First-principles data

Compound  Space group  Method  Bulk modulus under hydrostatic pressure [GPa]
Rb3OI  Pm-3m  r²SCAN, under hydrostatic pressure  19